{"formula": "Be1 Cu1", "sg": "Pm-3m, cubic", "case": "(111) slab, relaxed 1×1 slab, t = 15.4 Å, layer spacing d = 0.77 Å at the cut, as-cleaved Cu/Be surfaces, uppermost Be on the Be surface", "xc": "r²SCAN", "outward displacement from the ideal bulk position [Å]": -0.25, "lateral atomic relaxation from the bulk-truncated position [Å]": 0.00, "Bader charge [e]": 1.30, "closest Be-Cu contact [Å]": 2.151}
{"formula": "amorphous-phase HfO₂, θ(F) = 6.7 nm⁻²", "case": "ligand transfer F* + AlCl(CH3)2 → CH3* + AlFCl(CH3), which hands CH3 to a top Hf atom (originally bonded to 5 F and 1 O), periodic surface cell, 1.19 nm² in area", "xc": "HSE06-D3(BJ)//r²SCAN+rVV10", "remark": "not checked against measurements; one patch of a glass that a learned potential made; the surface is metastable, as it has a lower form", "energy of the most strongly bound state found relative to the separated reactants [eV]": -2.24, "reaction energy from the most strongly bound state found to the separated products [eV]": 2.57}
{"formula": "the reaction SiH2Cl2* → SiH2Cl* + Cl* on Si-terminated NiSi2(111) precovered with 8.7 Cl per nm²", "case": "1.15 nm² cell", "xc": "RPBE//rev-vdW-DF2", "remark": "the barrier may be too high, as the path starts above the reactants' lowest state; the surface itself rearranges; the layer rearranges into a higher form than its reference, and a lower one may exist; it binds differently on the clean surface", "coverage-induced shift of the transition-state energy from its clean-surface value, both relative to the gas phase [eV]": 3.65}
{"formula": "CH3 adsorbed on Ru(0001) precovered with 2.0 CH2CHCHCH2 per nm²", "case": "1.02 nm² cell", "xc": "rev-vdW-DF2", "remark": "this method missed its lab check on clean surfaces", "surface binding energy of the adsorbate, E_b (negative if bound) [eV]": -2.27, "change in E_ads with respect to the pristine surface (positive = less strongly bound) [eV]": 0.22}
{"formula": "Si2 Zr1", "sg": "Cmcm, orthorhombic", "case": "Ca_Si, most stable of the symmetry-inequivalent sites, chemical-potential limits from the pure elements or the onset of spontaneous vacancies, other compounds neglected", "xc": "optB86b-vdW on r²SCAN geometries", "remark": "not checked against measurements", "Ca impurity formation energy in the Zr-rich limit, referenced to bulk Ca [eV]": 0.98, "Ca impurity formation energy in the Si-rich limit, referenced to bulk Ca [eV]": 1.98}
{"formula": "RhAl/ZrO₂/RhAl capacitor (polar Pca2_1 (001) film, (110) electrodes, short-circuited)", "case": "8 cation planes thick, CsCl-type RhAl strained to fit the film, abrupt single-domain model, polarization counted from cubic fluorite, polarized from bottom to top, with one O moved from the film's outermost layer into the electrode at the top interface, one per 80 Å², neutral cell, planes counted from the interface that the polarization points away from", "xc": "r²SCAN+rVV10", "remark": "not checked against measurements; an electrode reconstructed; the defect may be spread over several sites", "DOS at the Fermi level in cation layer 7 [per eV per cation]": 0.0065, "DOS at the Fermi level in cation layer 8 [per eV per cation]": 0.098}
{"formula": "the reaction Ti(N(CH3)2)2Cl2* → Ti(N(CH3)2)2Cl* + Cl* on Si-terminated C54-TiSi2(111) precovered with 17.6 Ti per nm²", "case": "1.36 nm² cell", "xc": "r²SCAN+rVV10//rev-vdW-DF2", "remark": "the same calculation in rev-vdW-DF2 missed its lab check on clean surfaces' barriers; the program warned about an electronic state", "apparent activation energy relative to the gas-phase reactant [eV]": -4.61, "coverage-induced shift of the transition-state energy from its clean-surface value, both relative to the gas phase [eV]": -3.72}
{"formula": "O interstitial near the amorphous SiO₂/monolayer MoS₂ interface", "case": "0.1 Å into the monolayer MoS2 from interface 1, bonded to 1 S at charge 0, bonded to 1 S at charge -2", "xc": "HSE06+D3(BJ)", "remark": "one site in one model", "integrated spin density in charge state -2 [μ_B]": 0.00, "shortest bond length of the O atom, to S, charge state -2 [Å]": 1.500, "partial charge of the oxygen atom from intrinsic atomic orbitals, charge state -2 [e]": -0.89}
{"formula": "diamond cubic Si", "case": "Au_Si–Te_Si, charge +1, spin 1, about C3v symmetry, nucleus: Au with 3 Si at 2.40 Å and 1 Te at 2.74 Å, part of the defect and with the most spin", "xc": "r²SCAN on HSE06 geometries", "remark": "transition-metal guests' couplings missed their lab check; the ground state is unsure; the orbital term is left out, and may be large", "¹⁹⁷Au isotropic hyperfine coupling constant [MHz]": -54.7, "b(¹⁹⁷Au) (A_∥ = A_iso + 2b) [MHz]": -10.7}
{"formula": "reaction Mo(CH2CHCH2)Cp(CO)2* → Mo(cyclo[CCHCHCHCH])(CH2CHCH2)(CO)2* + H* on Mo(321) precovered with 10.8 O per nm²", "case": "slab area 1.67 × 10⁻¹⁴ cm² per cell", "xc": "RPBE//rev-vdW-DF2", "remark": "an adsorbed state may be short-lived; it may split as it lands; the barrier may be far too high, as the path may not begin at the reactant's lowest pose; the reactant is unbound in this method, so this means little", "activation energy (E_a) relative to the adsorbed reactant state [eV]": 2.51}
{"formula": "CH₂CCHCCH₂(ads) → CH₂CCHCCH(ads) + H(ads) on NiSi(010) (Ni/Si termination, b < a < c)", "xc": "optB88-vdW//rev-vdW-DF2", "remark": "not checked against measurements", "reaction energy relative to isolated adsorbed species, without coadsorbate interactions [eV]": 0.18}
{"formula": "β-Si₃N₄(0001) with NH₂ at 6.0 × 10¹⁴ cm⁻² and NH at 6.0 × 10¹⁴ cm⁻²", "case": "reaction N-Si(NCO)3* + NH3 → N-Si(NCO)2(NH2)* + HNCO (co-reactant's ligand exchange; following N-H* + Si(NCO)4 → N-Si(NCO)3* + HNCO; the grafted Si is bonded to one NH of the surface), simulation box cross-sectional area: 1.50 nm2", "xc": "r²SCAN+rVV10", "remark": "this method missed its lab check on barriers; a higher saddle may lie on the way; other bonds change too", "overall energy barrier including desorption (largest rise from any state to a subsequent one) [eV]": 0.82}
{"formula": "bare tetragonal SrTiO3(001), SrO-ended", "case": "ordered monolayer of the sulfonic acid C6H6O3S (R-SO3H → RSO3* + H*, R = phenyl, H* on a surface anion), 4.95 molecules per nm², 3 per cell", "xc": "BEEF-vdW on rev-vdW-DF2 geometries", "remark": "not checked against measurements; includes a rearrangement of the surface", "monolayer formation energy per molecule from the uncoated substrate and the vapor (negative values favorable) [eV]": -2.24}
{"formula": "amorphous multicomponent oxide with In, Ga and Zn cations in a mole ratio of 3:2:1", "case": "O atom (bonded to 2 In and 2 Ga; 3.90 Å from the defect) at interstitial H (charge +1; as a hydroxyl; nearest metals Zn at 2.3 Å, Ga at 2.4 Å, In at 2.6 Å, Ga at 3.0 Å and In at 3.0 Å)", "xc": "r²SCAN", "remark": "not checked against measurements; a learned potential made the glass; without the cell's charged background, about 0.2 eV higher per unit of positive charge; with the core hole its sign may differ", "initial-state oxygen 1s core-electron binding energy minus its mean value in the film without defects [eV]": 0.30, "defect-induced initial-state shift in the O 1s binding energy of the same atom [eV]": 0.00}
{"formula": "a-In-Ga-O (cation ratio In:Ga = 1:5)", "case": "O atom (bonded to 1 In and 3 Ga; to 2 In and 1 Ga without the defect; 3.77 Å from the defect) at an O vacancy (charge +2; the missing O was bonded to 3 Ga; nearest metals Ga at 1.8 Å, Ga at 1.9 Å, Ga at 3.3 Å, Ga at 3.5 Å and Ga at 3.6 Å)", "xc": "HSE06 on r²SCAN geometries", "remark": "such values missed their lab check; a learned potential made the glass; includes a lasting rearrangement of the glass", "¹⁷O quadrupolar coupling constant C_Q [MHz]": -3.64}
{"formula": "surface reaction Al(CH₃)F₂_ads → AlF₂_ads + CH₃_ads on NiAl(100), Al termination", "xc": "rev-vdW-DF2", "stretched Al-C bond length in the TS geometry (bond breaking) [Å]": 2.53, "magnitude of the imaginary frequency at the transition state in the rigid-slab approximation [cm^-1]": 71, "net atomic Bader charges summed over the adsorbate in the transition state [e]": -1.30, "E_ZPE(TS) − E_ZPE(IS) [eV]": -0.01}